the gas-phase dissociative electron attachment e⁻ + MoCpH(CO)2 → MoCp(CO)2 + H⁻ was studied in r²SCAN-D4//ωB97X-D3(BJ) (remark: not checked against measurements; a ground state's spin is unsure), where its thermochemical threshold energy at 0 K equals 1.99 eV.
the gas-phase dissociative electron attachment e⁻ + VOBr3 → VOBr2 + Br⁻ was studied in B2GP-PLYP-D3(BJ)//ωB97X-D3(BJ) (remark: not checked against measurements), where its thermochemical threshold energy at 0 K equals 0.15 eV.
Within CCSD(T)//ωB97X-D3(BJ), the gas-phase dissociative ionization e⁻ + HfCp(OH) → HfCp⁺ + OH + 2 e⁻ (remark: not checked against measurements; a ground state's spin is unsure) is found to have a thermochemical threshold energy at 0 K of 11.81 eV.
GeCl2(NH2)⁺ formation from gas-phase GeCl3(NH2) (e⁻ + GeCl3(NH2) → GeCl2(NH2)⁺ + Cl + 2e⁻) was studied in PBE0-D3(BJ)//ωB97X-D3(BJ) (remark: not checked against measurements), where its thermochemical threshold energy at 0 K equals 11.51 eV.
Within r²SCAN-D4//ωB97X-D3(BJ), the gas-phase dissociative electron attachment e⁻ + MoCp2 → MoCp⁻ + Cp (remark: not checked against measurements) is found to have a thermochemical threshold energy at 0 K of 4.07 eV.
the gas-phase dissociative ionization e⁻ + AlBr → Al + Br⁺ + 2 e⁻ was studied in CCSD(T)//ωB97X-D3(BJ) (remark: not checked against measurements), where its thermochemical threshold energy at 0 K equals 16.14 eV.
Within ωB97M-V//ωB97X-D3(BJ), the gas-phase dissociative electron attachment e⁻ + InEtCl2 → InCl2⁻ + C2H5 (remark: not checked against measurements) is found to have a thermochemical threshold energy at 0 K of -0.80 eV.
the gas-phase dissociative electron attachment e⁻ + InCl2(NMe3) → InCl(NMe3)⁻ + Cl was studied in ωB97M-V//ωB97X-D3(BJ) (remark: not checked against measurements), where its thermochemical threshold energy at 0 K equals 2.32 eV.
Within B2GP-PLYP-D3(BJ)//ωB97X-D3(BJ), the gas-phase dissociative electron attachment e⁻ + Cu(OAc) → Cu⁻ + OAc (remark: not checked against measurements) is found to have a thermochemical threshold energy at 0 K of 2.35 eV.
the gas-phase dissociative electron attachment e⁻ + GaCl2(OtBu) → GaCl(OtBu) + Cl⁻ was studied in B2GP-PLYP-D3(BJ)//ωB97X-D3(BJ) (remark: not checked against measurements), where its thermochemical threshold energy at 0 K equals 0.67 eV.
the gas-phase dissociative ionization e⁻ + Si(nPr)(OMe)2 → Si(nPr)(OMe) + OCH3⁺ (rearranged) + 2 e⁻ was studied in PBE0-D3(BJ)//ωB97X-D3(BJ) (remark: not checked against measurements), where its thermochemical threshold energy at 0 K equals 10.69 eV.
the gas-phase dissociative ionization e⁻ + AlMe2(CH2SiMe3) → AlMe2 + CH2SiMe3⁺ (rearranged) + 2 e⁻ was studied in ωB97M-V//ωB97X-D3(BJ) (remark: not checked against measurements), where its thermochemical threshold energy at 0 K equals 10.06 eV.
Within B2GP-PLYP-D3(BJ)//ωB97X-D3(BJ), the gas-phase dissociative ionization e⁻ + Ru(allyl)2(CO) → Ru(allyl)2 + CO⁺ + 2 e⁻ (remark: not checked against measurements; a ground state's spin is unsure) is found to have a thermochemical threshold energy at 0 K of 16.12 eV.
Within ωB97M-V//ωB97X-D3(BJ), the gas-phase dissociative electron attachment e⁻ + GeH3(tBu) → GeH3 + tBu⁻ (remark: not checked against measurements) is found to have a thermochemical threshold energy at 0 K of 3.07 eV.
Within PBE0-D3(BJ)//ωB97X-D3(BJ), the gas-phase dissociative ionization e⁻ + Re(NH2) → Re⁺ + NH2 + 2 e⁻ (remark: not checked against measurements) is found to have a thermochemical threshold energy at 0 K of 10.25 eV.
the gas-phase dissociative electron attachment e⁻ + GeCl2(NMe2) → GeCl2⁻ + NMe2 was studied in B2GP-PLYP-D3(BJ)//ωB97X-D3(BJ) (remark: not checked against measurements), where its thermochemical threshold energy at 0 K equals -0.11 eV.
the gas-phase dissociative electron attachment e⁻ + Si2F6 → SiF3SiF2⁻ + F (parent molecule: hexafluorodisilane) was studied in ωB97M-V//ωB97X-D3(BJ) (remark: not checked against measurements), where its thermochemical threshold energy at 0 K equals 4.12 eV.
Within ωB97M-V//ωB97X-D3(BJ), the gas-phase dissociative ionization e⁻ + BH(OMe)2 → B(OMe)2 + H⁺ + 2 e⁻ (remark: not checked against measurements) is found to have a thermochemical threshold energy at 0 K of 18.06 eV.
the electron-impact fragmentation of GeH2Br gas into the cation GeHBr⁺ and the atomic anion H⁻ was studied in r²SCAN-D4//ωB97X-D3(BJ) (remark: not checked against measurements), where its thermochemical threshold energy at 0 K equals 10.43 eV.
Within r²SCAN-D4//ωB97X-D3(BJ), the electron-attachment-induced cleavage of vapor-phase TiCl3I into neutral TiCl2I and the atomic chlorine anion (remark: not checked against measurements) is found to have a thermochemical threshold energy at 0 K of 0.59 eV.
Within CCSD(T)//ωB97X-D3(BJ), the gas-phase dissociative electron attachment e⁻ + B(O)H → BH⁻ + O (remark: not checked against measurements) is found to have a thermochemical threshold energy at 0 K of 9.34 eV.
Within ωB97M-V//ωB97X-D3(BJ), the gas-phase dissociative ionization e⁻ + SH(NMe2) → S(NMe2) + H⁺ + 2 e⁻ (remark: not checked against measurements) is found to have a thermochemical threshold energy at 0 K of 16.37 eV.
the ionizing electron–Sn(OH) collision yielding OH⁺ + Sn + 2e in the gas phase was studied in B2GP-PLYP-D3(BJ)//ωB97X-D3(BJ) (remark: not checked against measurements; an atom's spin-orbit lowering may be too small), where its thermochemical threshold energy at 0 K equals 16.66 eV.
Within B2GP-PLYP-D3(BJ)//ωB97X-D3(BJ), the gas-phase ion-pair formation e⁻ + WOF4(NHMe2) → WOF4⁻ + HNMe2⁺ + e⁻ (remark: not checked against measurements) is found to have a thermochemical threshold energy at 0 K of 7.20 eV.
Within ωB97M-V//ωB97X-D3(BJ), the gas-phase ion-pair formation e⁻ + HfCl3(OMe) → HfCl2(OMe)⁺ + Cl⁻ + e⁻ (remark: not checked against measurements) is found to have a thermochemical threshold energy at 0 K of 8.83 eV.
the gas-phase dissociative ionization e⁻ + RhCp(OH2) → Rh(OH2)⁺ + Cp + 2 e⁻ was studied in ωB97M-V//ωB97X-D3(BJ) (remark: not checked against measurements; a structure keeps a stray imaginary mode), where its thermochemical threshold energy at 0 K equals 9.48 eV.
the gas-phase dissociative ionization e⁻ + Ni(CO)3(py) → Ni(CO)2(py)⁺ + CO + 2 e⁻ (py: pyridine) was studied in B2GP-PLYP-D3(BJ)//ωB97X-D3(BJ) (remark: not checked against measurements; the double hybrid and the other functionals disagree), where its thermochemical threshold energy at 0 K equals 9.54 eV.
Within ωB97M-V//ωB97X-D3(BJ), the gas-phase electron-impact dissociative ionization e + CF2CFCF2 → C2F3⁺ + CF2 + 2e (parent molecule: pentafluoroallyl radical) (remark: not checked against measurements; a ground state's spin is unsure) is found to have a thermochemical threshold energy at 0 K of 13.14 eV.
the gas-phase ion-pair formation e⁻ + MoF2Cl3 → MoFCl3⁺ + F⁻ + e⁻ was studied in ωB97M-V//ωB97X-D3(BJ) (remark: not checked against measurements), where its thermochemical threshold energy at 0 K equals 9.19 eV.
Within PBE0-D3(BJ)//ωB97X-D3(BJ), LaCl2⁺ formation from gas-phase LaCl3 (e⁻ + LaCl3 → LaCl2⁺ + Cl + 2e⁻) (remark: not checked against measurements) is found to have a thermochemical threshold energy at 0 K of 11.17 eV.
Within B2GP-PLYP-D3(BJ)//ωB97X-D3(BJ), gas-phase N2⁺ formation via e⁻ + CuCl(N2) → CuCl + N2⁺ + 2e⁻ (remark: not checked against measurements) is found to have a thermochemical threshold energy at 0 K of 16.73 eV.
the gas-phase dissociative electron attachment e⁻ + Si(iBu)Cl2 → SiCl2⁻ + iBu was studied in PBE0-D3(BJ)//ωB97X-D3(BJ) (remark: not checked against measurements), where its thermochemical threshold energy at 0 K equals 0.77 eV.